{"compound": "LiAg2MoO3F3", "space_group": "R3", "method": "TASK", "computed E_g (direct) [eV]": 3.141}
{"compound": "Ti4CuRh", "space_group": "P4/mmm", "method": "r²SCAN", "E_f [eV per atom]": -0.38}
{"compound": "Fe2CoPtNi2", "space_group": "P4mm", "method": "DFT-LDA", "lowest optical phonon frequency at Γ (imaginary shown as negative) [1/cm]": 86.06}
{"compound": "Pd4Ag2Au3", "space_group": "Immm", "method": "v2-sregTM", "electronic DOS in a window of about ±0.2 eV centered on the Fermi energy [states/eV per atom]": 0.510}